crystal & case & method & remark & result \\
\hline
Ru(CH$_3$C(CH)C(CH$_2$)CH$_3$)(CO)$_3$ on Ru(0001) & - & rev-vdW-DF2 & - & longest carbon-oxygen bond length in the adsorbate 1.24 angstrom \\
Cu(CH3N(CH3)CH2C(CH3)O)(dmap) adsorbed on Al-terminated θ-CuAl2(001) & dmap: 1-dimethylamino-2-propoxide & rev-vdW-DF2 & a bond is so stretched that an adsorbate may be little more than its pieces; some starts fell apart, so it may be short-lived & longest carbon-oxygen bond length in the adsorbate 1.50 angstrom; longest carbon-nitrogen bond length in the adsorbate 1.51 angstrom; Cu-N bond length of the adsorbed species 2.12 angstrom \\